Calculated properties

Within PBEsol, a neutral Te vacancy (site 2 of 2) in Y6Sb2AsTe3 (space group P-1) (36-atom cell) is found to have a density of states within about 0.4 eV of the Fermi energy of 0.391 states/eV per atom.
Within PBEsol, calcium incorporated on the potassium sublattice in cubic FeKFr2F6 (space group Fm-3m) (1 in every 4 substituted) is found to have a lattice parameter a of 9.006 angstrom, an average distance from the dopant site to its 6 nearest neighbors of 2.338 angstrom and a volume change per atom of -2.532 %.
Within PET-OMAD-S (machine-learned potential), a trigonal ZnCdMg2Se4(11-20) slab (space group P3m1) (8.3 Å thick film) is found to have a surface energy γ of 0.4 J/m2.
The (11-20) surface of ScAuGa (space group P63/mmc) (4.4 Å film) was studied in LDA, where its density of states within about 0.2 eV of the Fermi energy equals 0.946 states/eV per atom.
A neutral As vacancy (site 3 of 3) in Ba2MgCu3As4 (space group P-4m2) (30-atom cell) was studied in HSE03, where its density of states within about 0.4 eV of the Fermi energy equals 0.111 states/eV per atom.
Within PBEsol, tetragonal Mo5NbTi2 (space group I4/mmm) is found to have a calculated bandgap of 0.0 eV.
Within r2SCAN, a tetragonal ScGeSe(1 0 0) slab (space group P4/nmm) (11.0 Å thick film) (remark: doubtful) is found to have a density of states within about 0.2 eV of the Fermi energy of 0.292 states/eV per atom.
Within r2SCAN, a tetragonal Zn5S2SeTe2(1 0 0) slab (space group I-4m2) (4.0 Å thick film) is found to have a surface energy γ of 0.3 J/m2.
Within r2SCAN+D3(BJ)-ATM, a neutral selenium vacancy (site 3 of 5) in trigonal Pt4HfSe10 (space group P-3m1) (45 atoms per supercell) is found to have a density of states within about 0.4 eV of the Fermi energy of 0.208 states/eV per atom.
Lead incorporated on the iridium sublattice in A15 IrV3 (space group Pm-3n) (doped with 25% lead) was studied in vdW-DF, where its density of states within about 0.4 eV of the Fermi energy equals 1.119 states/eV per atom.
Within r2SCAN+rVV10, Al substituting for Mn (9-fold site) in Ca2Mn2O2SSe (space group P1) (1 in 8) is found to have a M_tot per cell of 5.926 μ_B and a maximum local spin moment of 4.058 μ_B.
The (11-20) surface of Sc3Zr (space group P-6m2) (8.1 Å film) was studied in PBEsol, where its vacuum work function equals 3.2 eV.